DFT results

* hexagonal KCo2Zn9 (P6/mmm, hexagonal), P = 9 GPa: AM05 density of states within about 0.4 eV of the Fermi level 0.672 states/eV per atom